Calculations on the FeCoB$_{2}$ (100) surface (space group Pmn2$_{1}$, #31) (4.5 Å film) with DFT (PBEsol) yield a mean distance to the nearest neighbour of 1.932 Å, a distance between the film's outermost nuclei of 2.939 Å and a shortest distance between two atoms of 1.799 Å.

With DFT (PBEsol), we obtain for a film with its surfaces parallel to the (001) planes of Ta$_{2}$NbSi$_{6}$ (about 13 Å thick ({0001} on the underlying hexagonal axes), with Mo for the outermost Ta) a mean distance to the nearest neighbour of 2.530 Å, a height between the outermost atoms of 11.02 Å and a distance from a replaced site to the nearest atom of the rest of the film of 2.431 Å.

Calculations on the PbCl2-type barium iodide (010) surface (5.4 Å film) with DFT (PBE) yield a mean distance to the nearest neighbour of 3.486 Å, a distance between the film's outermost nuclei of 3.418 Å and a shortest distance between two atoms of 3.486 Å.

Calculations on the CdMnSe$_{2}$ (11$\bar{2}$0) surface (space group R3m, #160) (4.3 Å film) with DFT (PBE) yield a mean distance to the nearest neighbour of 2.509 Å, a distance between the film's outermost nuclei of 2.671 Å and a shortest distance between two atoms of 2.473 Å.

With DFT (PBEsol), we obtain for the (11-20) surface of MgZnTe2 (space group R3m) (8.8 Å film) a mean distance to the nearest neighbour of 2.638 Å, a distance between the film's outermost nuclei of 7.371 Å and a shortest distance between two atoms of 2.580 Å.

Calculations on the (11-20) surface of Al2AsSb (space group R3m) (10.5 Å film) with r2SCAN meta-GGA yield a mean distance to the nearest neighbour of 2.496 Å, a distance between the film's outermost nuclei of 9.228 Å and a shortest distance between two atoms of 2.415 Å.

With DFT (PBE), we obtain for the γ-lithium aluminate (001) surface (4.7 Å film) a mean distance to the nearest neighbour of 1.742 Å, a distance between the film's outermost nuclei of 3.360 Å and a shortest distance between two atoms of 1.677 Å.

With DFT (PBE), we obtain for a (10-10) film of ZnS (about 10 Å thick, with O for the outermost S) a mean distance to the nearest neighbour of 2.142 Å, a height between the outermost atoms of 6.633 Å and a distance from a replaced site to the nearest atom of the rest of the film of 1.885 Å.

Calculations on a film with its surfaces parallel to the (001) planes of molybdenum (about 8 Å thick, with Ta for the outermost Mo) with DFT (PBE) yield a mean distance to the nearest neighbour of 2.704 Å, a height between the outermost atoms of 6.208 Å and a distance from a replaced site to the nearest atom of the rest of the film of 2.694 Å.

With DFT (PBE), we obtain for the Nb$_{2}$CO (11$\bar{2}$0) surface (space group P$\bar{6}$m2, #187) (9.0 Å film) a mean distance to the nearest neighbour of 2.176 Å, a distance between the film's outermost nuclei of 7.283 Å and a shortest distance between two atoms of 2.058 Å.

Calculations on a two-dimensional structure of TiRhCl$_{6}$ (space group C2, #5) (1 layer) with PBE+D3(BJ) (remark: doubtful: the cell's symmetry or starting geometry may have kept it from a lower structure) yield a mean distance to the nearest neighbour of 2.374 Å, a height between the outermost atoms of 2.733 Å and a lattice constant a of 6.057 Å.

Calculations on the (10-10) surface of hcp Ru (space group P63/mmc) (9.4 Å film) with DFT (PBE) yield a mean distance to the nearest neighbour of 2.622 Å, a distance between the film's outermost nuclei of 7.612 Å and a shortest distance between two atoms of 2.601 Å.

Calculations on the SrNi$_{2}$Ge$_{2}$ (100) surface (space group I4/mmm, #139) (8.3 Å film) with DFT (PBEsol) yield a mean distance to the nearest neighbour of 2.455 Å, a distance between the film's outermost nuclei of 6.513 Å and a shortest distance between two atoms of 2.277 Å.

Calculations on a two-dimensional structure of FeOCl-type zirconium nitride bromide (1 layer) with r²SCAN+D3(BJ) yield a mean distance to the nearest neighbour of 2.348 Å, a height between the outermost atoms of 5.956 Å, a lattice constant a of 3.610 Å and a lattice constant b of 4.102 Å.

With DFT (PBEsol), we obtain for the O3-LiMoO$_{2}$ (11$\bar{2}$0) surface (5.5 Å film) a mean distance to the nearest neighbour of 1.955 Å, a distance between the film's outermost nuclei of 4.186 Å and a shortest distance between two atoms of 1.894 Å.

With r2SCAN meta-GGA, we obtain for the Ni$_{3}$In$_{2}$Bi$_{2}$ (001) surface (space group C2/m, #12) (10.2 Å film) a mean distance to the nearest neighbour of 2.575 Å, a distance between the film's outermost nuclei of 8.836 Å and a shortest distance between two atoms of 2.465 Å.